First-principles data

| compound | space group | case | method | remark | result |
|---|---|---|---|---|---|
| NaCsPH | P3m1 | - | TASK | - | calculated largest eigenvalue gap in the neighborhood of the Fermi level 3.068 eV; calculated HOMO-LUMO energy gap ΔEHL 3.068 eV |
| Al2NiRh | - | slab model of the (110) surface, thickness of about 12 Å, with substitution of the outermost Al by Ga | GGA-PBEsol | - | work function φ 4.87 eV |
| Au3PtSc4 | Pmmm | neutral Au-site vacancy (8-fold site), calculated in a cell of 32 atoms | BEEF-vdW | - | mean density of states in a window of roughly ±0.4 eV centred on EF 0.859 states/eV per atom |
| Cu2CdGeSeTe3 | Cm | - | HSE | - | calculated direct band gap 0.742 eV |
| Mn2CrGeN | I4/mcm | (100) surface, 10.3 Å film | GGA-PBEsol | doubtful | mean density of states in a window of roughly ±0.2 eV centred on EF 0.622 states/eV per atom; spin polarization near EF -26.42 %; maximum atom-resolved spin moment 2.661 Bohr magnetons |
| TiTa2C3 | Pmmm | substitutional N on the C site (site 2 of 4), N doping level: 16.7% | HSE | - | mean density of states in a window of roughly ±0.4 eV centred on EF 0.260 states/eV per atom |
| Pt7Sb | Fm-3m | neutral Pt-on-Sb antisite, 32-atom cell | r²SCAN | - | mean density of states in a window of roughly ±0.4 eV centred on EF 1.151 states/eV per atom |
| Y8PtSe3S4 | R-3m | neutral S-on-Se antisite, 32-atom cell, from the pure elements | r²SCAN | - | energy of formation -0.47 eV |
| Pd2PtTe6 | R-3 | (10-11) face, 11.3-Å-thick slab | HSE | doubtful: it includes the strain energy of another functional's geometry | specific surface energy 0.54 J/m2 |
| Hf4Se | I-42d | (100) face, 4.1-Å-thick slab | HSE | - | calculated electronic band gap 0.00 eV |
| AlPd2Y2 | P4/mbm | - | SevenNet-0 (machine-learned potential) | without LO-TO splitting | top zone-centre optical mode 186 cm-1 |
| In4Al3As2Sb5 | Cm | Mg substituting for In (site 3 of 4), 1 in 12 | HSE | doubtful: it includes the strain energy of another functional's geometry | energy of substitution 0.21 eV |
| HfFeRhAl | F-43m | (110) surface, 8.6 Å film | HSE | - | calculated electronic band gap 0.00 eV |
| AuMnO3 | P21/m | (100) face, 17.8-Å-thick slab | GAM | not the ground state | net magnetic moment μ 0.71 μ_B/atom |
| Sn3NiIr2Sc3 | P-62m | - | PET-OMat-S (machine-learned potential) | - | bulk modulus B 119 GPa |
| PtSSe | R-3m | substitutional Rh on the Pt site, 1 out of 8 | r2SCAN+D3(BJ) | - | energy of substitution -0.17 eV |